Computed values

amorphous SiO2 with 4.1 OH per nm², etch step (*O)3Si(OH) + H2O(g) + H2O(g) → (*O)2Si(OH)2 + *OH + H2O(g) (H2O breaking the Si-O back bond, with a second H2O as the proton's relay), at a site where one Si atom starts bonded to O at 1.59, O at 1.61, O at 1.64, O at 1.65 Å, 1.45 nm² cell / HSE06-D3(BJ)//r2SCAN+rVV10 (remark: r2SCAN+rVV10 missed its lab check on barriers; a higher saddle may lie on the way; one patch of a glass that a learned potential made; one site of one small amorphous model; the surface is metastable, as it has a lower form) / activation barrier (from the adsorbed state): 1.47 eV / transition-state energy (relative to the separated reactants): 0.13 eV / reverse barrier (from the adsorbed products): 1.74 eV
2×1 reconstruction of the clean Ge(001) surface, reaction H2O(g) → OH* + H* (dissociative adsorption) at the two atoms of one dimer (bare Ge and bare Ge), lateral cell area of 2.56 nm² / HSE06-D3(BJ)//r2SCAN+rVV10 (remark: r2SCAN+rVV10 missed its lab check on barriers) / activation barrier (from the adsorbed state): 0.94 eV / transition-state energy (relative to the separated reactants): 0.37 eV / reverse barrier: 1.47 eV
H-terminated Si(110) (one H per surface Si atom), etch step (*Si)(*SiH)SiF2 + HF(g) → (*SiH)SiF3 + *SiH (HF breaking the Si-Si back bond; once the site has reacted with 1 HF), 1.25 nm² slab model / RPBE//r2SCAN+rVV10 (remark: r2SCAN+rVV10 missed its lab check on barriers; a higher saddle may lie on the way) / activation barrier (from the adsorbed state): 1.38 eV / transition-state energy (relative to the separated reactants): 1.31 eV / reverse barrier: 3.16 eV
β-Si3N4(0001) with 6.0 OH and 6.0 NH per nm², reaction O-H* + Ru(EtCp)(dmpd) → O-Ru(dmpd)* + EtCpH (Ru(EtCp)(dmpd) = (2,4-dimethylpentadienyl)(ethylcyclopentadienyl)ruthenium), 1.50 nm² cell / r2SCAN+rVV10 (remark: this method missed its lab check on barriers; the slab has a lower form) / activation barrier (from the adsorbed state): 1.71 eV / transition-state energy (relative to the separated reactants): 0.70 eV
clean 2×1-reconstructed Si(001) surface with one Ge atom at the nearest like surface site to which the reaction site is not bonded, reaction SiH2Cl2(g) → SiHCl2* + H* (dissociative adsorption) at the two atoms of one dimer (bare Si and bare Si), lateral cell area of 2.36 nm² / HSE06-D3(BJ)//r2SCAN+rVV10 (remark: r2SCAN+rVV10 missed its lab check on barriers) / activation barrier (from the adsorbed state): 0.26 eV / transition-state energy (relative to the separated reactants): -0.38 eV / reverse barrier: 2.11 eV / overall barrier (largest rise from any state to a later one): 0.26 eV
InN(0001) with co-adsorbed H on surrounding sites, reaction NH2* + H* → NH* + H2(g) (elimination from an adsorbed fragment; the group's H leaves with the other site's H) at two neighbouring top atoms (In-NH2 and In-H), three out of four top-layer atoms carry H, 1.30 nm² simulation cell / r2SCAN+rVV10 (remark: not checked against measurements; the surface rearranged as it relaxed) / activation barrier: 1.78 eV / reverse barrier (from the adsorbed products): 0.64 eV
amorphous Al$_2$O$_3$ surface with an OH density of 7.2 nm⁻², reaction [C5H7O2]* + Mo(C6H6)2 → [C5H7O2]Mo(C6H6)* + C6H6 at a full inhibitor layer of acetylacetone (enol) (bound by Hacac + OH* → C5H7O2* + H2O; 3.6 per nm²), slab cell with a surface area of 1.11 nm² / rev-vdW-DF2//r2SCAN+rVV10 (remark: not checked against measurements; from a constrained structure, not a true saddle; one patch of a glass that a learned potential made; the slab has a lower form; the top may be a constrained point on the way into the layer; the true top may be higher) / activation barrier (from the adsorbed state): 1.96 eV
clean Ta(110) surface, etch step HBr(g) → Br (on 3 Ta) + H (on 3 Ta) (HBr breaking its H-Br bond), A = 1.23 nm² per surface cell / r2SCAN+rVV10 (remark: not checked against measurements; no saddle was found) / activation barrier (from the start of the path): 0.00 eV